Compound & Symmetry & Theory & Result \\
\hline
Cs$_2$LiIrC$_6$N$_6$ & Fm-3m, no. 225 & HSE06 & calculated band gap E$_g$ 6.72 eV \\
PtTi$_5$Sb$_3$ & P6$_3$/mcm, no. 193 & r2SCAN & calculated band gap E$_g$ 0.00 eV \\
MoW$_3$O$_8$ & P1, no. 1 & r2SCAN & volume per atom 11.1 A^3/atom \\
NaAgC$_2$O$_6$ & I4/mmm, no. 139 & HSE06 & calculated direct band gap 2.14 eV \\